formula	space group	theory	remark	excess enthalpy over a mechanical mixture of P4/mmm K2TaNbO6 and P4/mmm Na2TaNbO6 [meV per atom]
KNaTaNbO6	Pmmm, orthorhombic	LDA (VWN)	doubtful: it includes the strain energy of another functional's geometry	0.679